amorphous La2Si2O7, reaction La-O + CH3OH → La-OCH3 + H-O of one molecule with one La-O bond, at one 2.36 Å bond picked for a low transition state, with the attacked La bonded to 6 O, and the leaving O to 1 Si and 2 La at angles of 101° and 165° to the bond by r²SCAN+rVV10 (remark: not checked against measurements; a learned potential made the glass; other bonds change too; the search is unsure in glasses with a metal) => pre-reactive complex energy relative to the separated reactants (free molecule and empty glass) -1.03 eV
borophosphosilicate glass with three B and two P to 14 Si (modelled as Si28B6P4O75), reaction B-O + H2S → B-SH + H-O of one molecule with one B-O bond, at one 1.37 Å bond picked for a low transition state, with the attacked B bonded to 3 O, and the leaving O to 1 B and 1 Si at an angle of 127° to the bond by PBE0-D3(BJ) on r²SCAN+rVV10 geometries (remark: not checked against measurements; the glass is a bond-switching model) => pre-reactive complex energy relative to the separated reactants (free molecule and empty glass) -0.14 eV
amorphous Si4O5N2 network, reaction Si-O + HCl → Si-Cl + H-O of one molecule with one Si-O bond, single reaction site chosen for low ETS and low E_product, 1.64 Å bond, first shell of attacked Si: 3 O and 1 N, of leaving O: 2 Si, θ(Si–O–Si) = 94° by r²SCAN+rVV10 (remark: not checked against measurements; a learned potential made the glass) => pre-reactive complex energy relative to the separated reactants (free molecule and empty glass) -0.49 eV
amorphous GeSe network, reaction Ge-Ge + HF → Ge-F + H-Ge of one molecule with one Ge-Ge bond, one typical bond, r = 2.5 Å, attacked Ge with CN_Se = 2 and CN_Ge = 2, leaving Ge with CN_Se = 2 and CN_Ge = 2, leaving-atom angles to the bond 92°/99°/144° by r²SCAN+rVV10 (remark: not checked against measurements; a learned potential made the glass) => pre-reactive complex energy relative to the separated reactants (free molecule and empty glass) -0.50 eV
amorphous SiBCN containing 8 atomic percent hydrogen (modeled as Si28B24N54C8H10), reaction B-C + CH3OH → B-OCH3 + H-C of one molecule with one B-C bond, one typical scissile bond (1.55 Å), attack at B bearing 2 N and 1 C, leaving-group C attached to 2 B and 2 Si at 99°, 111° and 118° to the scissile bond by r²SCAN+rVV10 (remark: not checked against measurements; the glass is a bond-switching model; this glass's gap and easiest reactions may be those of defects) => pre-reactive complex energy relative to the separated reactants (free molecule and empty glass) -0.81 eV
amorphous Al2SiO5 network, reaction Si-O + HCl → Si-Cl + H-O of one molecule with one Si-O bond, one bond chosen as representative, 1.63 Å long, coordination 4 O at the attacked Si and 2 Si at the leaving O, angle at that O 137° by rev-vdW-DF2 on r²SCAN+rVV10 geometries (remark: not checked against measurements; a learned potential made the glass; other bonds change too; the search is unsure in glasses with a metal; includes a lasting rearrangement of the glass) => pre-reactive complex energy relative to the separated reactants (free molecule and empty glass) 0.46 eV
hydrogenated amorphous SiC with 42 atomic percent hydrogen (simulated as Si40C44H60), reaction Si-CH3 + H2S → Si-SH + CH4 of one molecule with one Si-CH3 bond, one 1.87 Å Si–C bond chosen for a low transition state, attacked Si bonded to 1 H and 3 C, leaving C bonded to 3 H and 1 Si at 107°, 112° and 114° to the bond by r²SCAN on r²SCAN+rVV10 geometries (remark: not checked against measurements; the glass is a bond-switching model) => pre-reactive complex energy relative to the separated reactants (free molecule and empty glass) 0.29 eV
hydrogenated amorphous silicon carbon nitride (SiCN:H) with 21 at.% H (model composition Si46N32C26H28), reaction Si-C + H2 → Si-H + H-C of one molecule with one Si-C bond, for a single site chosen for its low-energy transition state, bond length 2.03 Å, the Si under attack bound to 2 N and 2 C and the departing C to 4 Si, Si–C–Si angles to the bond 112°, 121° and 131° by rev-vdW-DF2 on r²SCAN+rVV10 geometries (remark: not checked against measurements; the glass is a bond-switching model; this glass's gap and easiest reactions may be those of defects) => pre-reactive complex energy relative to the separated reactants (free molecule and empty glass) 0.08 eV
amorphous ZnSnO3 network, reaction Zn-O + H2O → Zn-OH + H-O of one molecule with one Zn-O bond, one reaction site chosen for a low transition state: 2 Å bond, attacked Zn 4-fold coordinated by O, leaving O linked to 2 Zn and 1 Sn, making angles of 97° and 125° with the bond by r²SCAN on r²SCAN+rVV10 geometries (remark: not checked against measurements; a learned potential made the glass; other bonds change too; the search is unsure in glasses with a metal; includes a lasting rearrangement of the glass) => pre-reactive complex energy relative to the separated reactants (free molecule and empty glass) -0.09 eV
amorphous As2Se3 network, reaction As-As + H2 → As-H + H-As of one molecule with one As-As bond, at one 2.54 Å bond picked for a low product, with the attacked As bonded to 2 Se and 1 As, and the leaving As to 2 Se and 1 As at angles of 84° and 114° to the bond by r²SCAN+rVV10 (remark: not checked against measurements; a learned potential made the glass) => pre-reactive complex energy relative to the separated reactants (free molecule and empty glass) 0.07 eV
hydrogenated amorphous carbon (a-C:H) with 36% H (modelled as C96H54), reaction C=C + HCl → C(Cl)-CH of one molecule with one C=C bond, at one 1.34 Å bond picked for a low transition state, with the attacked C bonded to 3 C, and the double bond's other C to 1 H and 2 C at angles of 119° and 126° to the bond by rev-vdW-DF2 on r²SCAN+rVV10 geometries (remark: not checked against measurements; the glass is a bond-switching model) => pre-reactive complex energy relative to the separated reactants (free molecule and empty glass) -0.14 eV
SiO2 in a low-density amorphous state, reaction Si-O + NH3 → Si-NH2 + H-O of one molecule with one Si-O bond, one bond chosen as representative, 1.63 Å long, coordination 4 O at the attacked Si and 2 Si at the leaving O, angle at that O 127° by PBE0-D3(BJ) on r²SCAN+rVV10 geometries (remark: not checked against measurements; the glass is a bond-switching model; other bonds change too) => pre-reactive complex energy relative to the separated reactants (free molecule and empty glass) -0.53 eV
amorphous HfO2 network, reaction Hf-O + H2S → Hf-SH + H-O of one molecule with one Hf-O bond, for one 2.12 Å Hf–O bond chosen for its low-energy transition state, attacked Hf coordinated by 7 O, leaving O by 3 Hf, Hf–O–Hf angles 103° and 141° to that bond by r²SCAN on r²SCAN+rVV10 geometries (remark: not checked against measurements; a learned potential made the glass; other bonds change too; the search is unsure in glasses with a metal) => pre-reactive complex energy relative to the separated reactants (free molecule and empty glass) 0.82 eV
amorphous HfSiO4 network, reaction Si-O + CH3OH → Si-OCH3 + H-O of one molecule with one Si-O bond, breaking one 1.59 Å bond picked to give a low-energy product, where the target Si has 4 bonds to O and the outgoing O has 1 to Si and 1 to Hf, meeting at 103° by rev-vdW-DF2 on r²SCAN+rVV10 geometries (remark: not checked against measurements; a learned potential made the glass; other bonds change too; the search is unsure in glasses with a metal) => pre-reactive complex energy relative to the separated reactants (free molecule and empty glass) 0.42 eV
amorphous GeSe2 network, reaction Se-Se + H2S → Se-SH + H-Se of one molecule with one Se-Se bond, at one 2.36 Å bond picked as typical, with the attacked Se bonded to 1 Ge and 1 Se, and the leaving Se to 1 Se and 1 Ge at an angle of 101° to the bond by rev-vdW-DF2 on r²SCAN+rVV10 geometries (remark: not checked against measurements; a learned potential made the glass) => pre-reactive complex energy relative to the separated reactants (free molecule and empty glass) -0.34 eV
amorphous Hf2Si2O5N2 network, reaction Si-N + H2 → Si-H + H-N of one molecule with one Si-N bond, at one 1.68 Å bond picked as typical, with the attacked Si bonded to 2 O and 2 N, and the leaving N to 2 Si and 1 Hf at angles of 126° and 134° to the bond by rev-vdW-DF2 on r²SCAN+rVV10 geometries (remark: not checked against measurements; a learned potential made the glass; the search is unsure in glasses with a metal) => pre-reactive complex energy relative to the separated reactants (free molecule and empty glass) 0.91 eV